First-principles data

Formula & Case & Theory & Remark & Arrhenius activation energy of the surface reaction starting from the adsorbed state at 250 °C [eV] & log k (base 10, k in s⁻¹) for the surface reaction from the adsorbed state at 250 °C & lg(r_f / s⁻¹) per site, reverse reaction excluded, T = 250 °C \\
\hline
hydroxylated (1̄11) surface of monoclinic ZrO₂, with 4.5 bridging OH groups per nm² & reaction Hf(NO3)4 → Hf(NO3)3* + NO3*, 1.33 nm² supercell, gas pressure 10 Pa & transition-state theory on ωB97M-V//r2SCAN+rVV10 & r2SCAN+rVV10 missed its lab check on sticking probabilities; a higher saddle may lie on the way; includes a rearrangement of the surface; the adsorbed molecule has a nearly broken bond & 0.86 & 5.5 & 4.0 \\